Simulation summary

DFT-r2SCAN gives an O atom (bonded to 1 In and 2 Ga at 1.84 to 2.08 Å) in amorphous 2:3:1 indium-gallium-zinc oxide (defect-free, melt-quenched sample 7) (remark: such values missed their lab check; a learned potential made the glass) a ¹⁷O quadrupole coupling constant (C_Q) of 5.23 MHz and a quadrupolar asymmetry of 0.42.

HSE06 on r2SCAN geometries gives an O atom (bonded to 2 In and 2 Zn; 3.79 Å from the defect) at an O vacancy with one H 2.1 Å away (charge -1; as H on metal; the missing O was bonded to 2 In and 1 Ga; the metals nearest to the vacant site are Ga at 1.5 Å, In at 1.7 Å, In at 2.3 Å, Ga at 3.8 Å and In at 3.9 Å) in amorphous 2:1:1 indium-gallium-zinc oxide (remark: such values missed their lab check; a learned potential made the glass; metals trap two of the electrons, and in HSE06 such forms are almost never as stable as charge +1) a ¹⁷O quadrupole coupling constant (C_Q) of 4.51 MHz.

LAK on r2SCAN geometries predicts that an O atom (bonded to 1 In and 2 Ga; 3.35 Å from the defect) at an O vacancy (charge 0; the missing O was bonded to 2 Ga and 2 Zn; nearest metals Ga at 1.3 Å, Zn at 1.8 Å, Zn at 2.0 Å, Ga at 2.4 Å and Ga at 3.2 Å) in amorphous 1:2:1 indium-gallium-zinc oxide (remark: such values missed their lab check; a learned potential made the glass; includes a lasting rearrangement of the glass; the sign means little, as η is near 1) has a ¹⁷O quadrupole coupling constant (C_Q) of -3.15 MHz.

HSE06 on r2SCAN geometries predicts that an O atom (bonded to 3 Ga; 2.83 Å from the defect) at an O vacancy holding two H (charge +2; as one H on metal and a hydroxyl; the missing O was bonded to 3 Ga; nearest metals Ga at 1.7 Å, Ga at 2.1 Å, Ga at 2.9 Å, Ga at 3.3 Å and Ga at 3.4 Å) in a-Ga2O3 (remark: such values missed their lab check; a learned potential made the glass) has a ¹⁷O quadrupole coupling constant (C_Q) of 5.98 MHz.

HSE06 on r2SCAN geometries predicts that an O atom (bonded to 4 In; 2.39 Å from the defect) at interstitial H (charge -1; as H on metal; nearest metals In at 2.0 Å, In at 2.1 Å, In at 2.1 Å, In at 2.4 Å and In at 4.0 Å) in amorphous oxide of In and Ga in the atomic ratio 3:1 (remark: such values missed their lab check; a learned potential made the glass; usually not the lowest form at this charge) has a ¹⁷O quadrupole coupling constant (C_Q) of -1.86 MHz.

HSE06 on r2SCAN geometries gives an O atom (bonded to 2 In and 2 Zn; 3.07 Å from the defect) at an O vacancy with one H 3.7 Å away (charge +1; as H on metal; the missing O was bonded to 3 In and 1 Zn; the metals nearest to the vacant site are Zn at 1.6 Å, In at 2.1 Å, In at 2.6 Å, Zn at 3.0 Å and In at 3.0 Å) in amorphous In-Ga-Zn oxide (In:Ga:Zn = 5:1:3) (remark: such values missed their lab check; a learned potential made the glass) a ¹⁷O quadrupole coupling constant (C_Q) of -2.66 MHz.

LAK on r2SCAN geometries predicts that an O atom (bonded to 1 Ga and 3 Zn; 3.54 Å from the defect) at interstitial H (charge +1; as a hydroxyl; nearest metals Zn at 2.4 Å, Zn at 2.5 Å, Zn at 2.6 Å, Zn at 2.8 Å and Zn at 2.8 Å) in amorphous oxide of Ga and Zn in the atomic ratio 1:5 (remark: such values missed their lab check; a learned potential made the glass) has a ¹⁷O quadrupole coupling constant (C_Q) of 2.46 MHz.

DFT-r2SCAN predicts that an O atom (bonded to 3 In and 1 Zn; 3.04 Å from the defect) at interstitial H (charge -1; as a hydroxyl; nearest metals Zn at 2.3 Å, In at 2.5 Å, Zn at 2.5 Å, In at 2.7 Å and In at 3.0 Å) in amorphous 3:1:1 indium-gallium-zinc oxide (remark: such values missed their lab check; a learned potential made the glass; metals trap two of the electrons, and in HSE06 such forms are almost never as stable as charge +1) has a ¹⁷O quadrupole coupling constant (C_Q) of 1.32 MHz and a quadrupolar asymmetry of 0.50.

LAK on r2SCAN geometries predicts that an O atom (bonded to 3 In and 1 Zn; 3.99 Å from the defect) at an O vacancy holding one H (charge +1; as H on metal; the missing O was bonded to 3 In and 1 Zn; nearest metals In at 1.9 Å, In at 2.3 Å, In at 2.3 Å, Zn at 2.7 Å and In at 3.3 Å) in amorphous oxide of In and Zn in the atomic ratio 2:1 (remark: such values missed their lab check; a learned potential made the glass) has a ¹⁷O quadrupole coupling constant (C_Q) of 2.62 MHz.

HSE06 on r2SCAN geometries predicts that an O atom (bonded to 1 Ga and 3 Zn at 1.88 to 2.03 Å) in amorphous oxide of Ga and Zn in the atomic ratio 2:1 (defect-free, melt-quenched sample 4) (remark: such values missed their lab check; a learned potential made the glass) has a ¹⁷O quadrupole coupling constant (C_Q) of 3.42 MHz.

DFT-r2SCAN predicts that an O atom (bonded to 3 Ga; 2.53 Å from the defect) at an O vacancy holding one H (charge -1; as H on metal; the missing O was bonded to 3 Ga; nearest metals Ga at 1.4 Å, Ga at 1.9 Å, Ga at 2.0 Å, Ga at 3.2 Å and Ga at 3.5 Å) in amorphous oxide of In and Ga in the atomic ratio 1:5 (remark: such values missed their lab check; a learned potential made the glass; metals trap two of the electrons, and in HSE06 such forms are almost never as stable as charge +1) has a ¹⁷O quadrupole coupling constant (C_Q) of 3.54 MHz and a quadrupolar asymmetry of 0.76.

DFT-r2SCAN gives an O atom (bonded to 3 Ga; to 3 Ga and 1 Zn without the defect; 2.86 Å from the defect) at an O vacancy holding one H (charge +1; as H on metal; the missing O was bonded to 3 Ga; nearest metals Ga at 1.8 Å, Ga at 1.8 Å, Ga at 2.0 Å, Zn at 2.9 Å and Ga at 3.0 Å) in amorphous oxide of Ga and Zn in the atomic ratio 5:1 (remark: such values missed their lab check; a learned potential made the glass) a ¹⁷O quadrupole coupling constant (C_Q) of 4.78 MHz and a quadrupolar asymmetry of 0.27.